1. one-layer-thick CuInP2S6 sheet with a CuInP2S6-type crystal structure, at -2% biaxial strain, in a form with the mobile ion in the middle plane, moved towards the other metal, on the polar form's lattice: PBEsol (remark: not checked against measurements) total energy referenced to the polar configuration 162.95 meV per 10-atom cell